{"formula": "TiAgAl2", "sg": "P4/mmm", "xc": "DFT-PBE", "average volume per atom [Å3/atom]": 16.3}